crystal & space group & functional & result \\
\hline
Ca2 Ir2 Sn1 & Immm, #71 & DFT (r2SCAN) & states at the Fermi level per eV per atom of its element (Ca 3d) 0.20; states at the Fermi level per eV per atom of its element (Ir 5d) 0.41; states at the Fermi level per eV per atom of its element (Sn 5s) 0.022; states at the Fermi level per eV per atom of its element (Sn 5p) 0.50 \\
Cu1 Ga3 Ni6 & P2$_{1}$/m, #11 & DFT (r2SCAN) & states at the Fermi level per eV per atom of its element (Ni 3d) 0.64; states at the Fermi level per eV per atom of its element (Cu 3d) 0.15; states at the Fermi level per eV per atom of its element (Ga 4s) 0.044; states at the Fermi level per eV per atom of its element (Ga 4p) 0.21 \\